- amorphous In-Ga-Zn oxide (In:Ga:Zn = 3:1:1), O atom (bonded to 4 In at 2.14 to 2.35 Å), defect-free, quenched sample 3: LAK on r²SCAN geometries (remark: such values missed their lab check; a learned potential made the glass; the sign means little, as η is near 1) electric quadrupole coupling constant C_Q of the O-17 nucleus -2.65 MHz
- a-HfO2 (6.7 OH/nm²), reaction [C4H7O2]* + HfCp(NMe2)3 → NMe2* + [C4H7O2]Hf(C5H5)(NMe2)2* (HfCp(NMe2)3 = (cyclopentadienyl)tris(dimethylamido)hafnium) at a full inhibitor layer of butanoic acid (bound by nPrCOOH + OH* → C4H7O2* + H2O; 5.0 per nm²), less one molecule per cell,, 1.19 nm² cell: HSE06-D3(BJ)//r²SCAN+rVV10 (remark: not checked against measurements; from a constrained structure, not a true saddle; one patch of a glass that a learned potential made) energy of the transition state with respect to the separated reactants 3.30 eV, activation energy Ea referenced to the adsorbed state 4.27 eV
- Pt in place of one Rh atom 0.2 Å below the Al/Rh-terminated RhAl(110) surface: rev-vdW-DF2 vertical position of Pt above the clean surface's outermost atoms -0.14 Å, off-site displacement of Pt 0.05 Å, Pt–Al NN distance 2.54 Å, Pt–Rh NN distance 2.97 Å, partial charge on Pt from Bader analysis -2.12 e, maximum host-atom displacement 0.04 Å
- 0.5 ML O(3-fold hollow)/Mo(110)-(2×1), surface Mo atom (bonded to 2 O and 10 Mo, and to O of the adsorbate; 1.1 Å below the adsorbate-free surface's top heavy atom; one of 2 alike) beside reacted H2O2 (split into 2 × OH (on Mo)), coverage 0.89 per nm²: RPBE ΔSCF on r²SCAN+rVV10 geometries (remark: other products may be lower) Mo 3d5/2 BE (vs. EF, one-point calibration to experiment) 228.36 eV, XPS chemical shift of Mo 3d5/2 from the substrate component 0.46 eV
- wurtzite AlN in P63mc, Cl on N's site, charge 0, atom: Al with 4 N at 1.89 to 2.06 Å, 1 Cl at 2.12 Å and 3 Al at 2.58 Å, 2.1 Å from the defect: HSE06 ΔSCF on r²SCAN geometries (remark: such values missed their lab check, which had only other elements) ΔEB(Al 2p) relative to the perfect crystal 0.07 eV
- diamond cubic Si, (N_Si–Ge_Si) defect complex, in its lowest form at each charge: DD-r²SCAN relaxation volume (charge state -1, electron reservoir at the VBM) -19.7 Å^3, relaxation volume in charge state -1 with the Fermi level at the conduction band minimum -17.0 Å^3, ∂E^f/∂ε_biax, (001) plane, tensile ε > 0, q = -1, EF = VBM 154 meV/%, lowest slope of formation energy vs. tensile strain among defect orientations, uniaxial stress along [110], charge -1, Fermi level at the valence band maximum -4 meV/%, strain coefficient of the formation energy (tension positive) for uniaxial loading along [110] with free lateral relaxation, most positive over orientations, charge -1, Fermi level at EV 148 meV/%
- gas-phase dissociation GeF4(NCMe)⁻ (in loosely held pieces) → GeF3(NCMe) + F⁻, NCMe: acetonitrile: ωB97M-V//ωB97X-D3(BJ) (remark: not checked against measurements) D(0 K) 3.58 eV
- SiO2 in No. 152, α-quartz structure, in shear on (01-11) along [2-1-10], other stresses relaxed: r²SCAN (remark: the indices depend on the axes' setting, which may be turned 180° about c from the usual one) E_strain at shear strain γ = 21% 68.3 meV per atom, E_strain at shear strain γ = 24.5% 99.4 meV per atom, E_strain at shear strain γ = 28% 136.3 meV per atom, E_strain at shear strain γ = 29.8% 156.0 meV per atom, E_strain at shear strain γ = 31.5% 175.8 meV per atom, E_strain at shear strain γ = 35% 212.3 meV per atom
- dissociation of adsorbed SiH2I into adsorbed SiHI and adsorbed H on the Ru/Si-terminated (110) surface of CsCl-type RuSi: rev-vdW-DF2 stretched Si-H bond length in the TS geometry (bond breaking) 1.73 Å, ν_imag of the transition state (magnitude, slab frozen) 39 1/cm, net QTAIM charge on the adsorbate in the transition state -0.02 e, ZPE correction to Ea,fwd -0.07 eV
- gaseous IrHF, name: fluorohydridoiridium: ωB97M-V//ωB97X-D3(BJ) (remark: not checked against measurements; a ground state's spin is unsure; not a one-electron transition, so may not be a spectrum's first strong band) vertical EA 1.49 eV
- ZnInGaO4 in No. 160, Sb_In center, ordered model, charge +2: r²SCAN Sb displacement from the ideal lattice site 0.03 Å
- indium gallium oxide (amorphous, 3 In per 1 Ga), O atom (bonded to 4 In at 2.11 to 2.26 Å), defect-free, quenched sample 1: HSE06 on r²SCAN geometries (remark: such values missed their lab check; a learned potential made the glass) electric quadrupole coupling constant C_Q of the O-17 nucleus -2.88 MHz
- CH3NCH* dissociation to CH2NCH* + H* at the (111) surface of iridium: harmonic transition-state theory on optB88-vdW//rev-vdW-DF2 (remark: the same calculation in rev-vdW-DF2 missed its lab check on barriers) lg(k_fwd/s⁻¹) at 200 °C 4.1, lg(k_fwd/s⁻¹) at 300 °C 5.5, lg(k_fwd/s⁻¹) at 400 °C 6.5, log10 of the backward rate constant in site⁻¹ s⁻¹ at 300 °C and unit coverages 7.1
- Hf0.75Zr0.25O2:La (12.5 cat%) in the monoclinic P21/c phase with compensating V_O on 3.12% of sites, stress-free, one quasi-random Hf21Zr7La4O62 cell: r²SCAN+rVV10 mean Bader charge on La atoms 2.15 e, mean Bader charge on Hf atoms 2.71 e, mean Bader charge on Zr atoms 2.67 e, mean Bader charge on O atoms -1.36 e
- Ta3N5 in Cmcm, interstitial Co: r²SCAN Q_Bader(Co), q = +4 1.17 e, Q_Bader(Co), q = +3 1.09 e, Q_Bader(Co), q = +1 0.75 e, Q_Bader(Co), q = 0 0.56 e
- SiO2/Si0.75Ge0.25(001) stack with the Si0.75Ge0.25 coherently strained to silicon, Ge atom (bonded to 3 Si at 2.37 to 2.42 Å and 1 Ge at 2.38 Å; 3.9 Å from the defect's centre; 4.9 Å into the Si0.75Ge0.25 from the interface) at a Si vacancy (charge -2; 4.8 Å into the Si0.75Ge0.25 from the interface) in a stack: HSE06 ΔSCF (remark: atoms' shifts narrowly missed their lab check; one small model of the interface; the alloy is an ordered stand-in) Ge 2p core-level shift relative to the mean binding energy inside defect-free Si0.75Ge0.25 -0.95 eV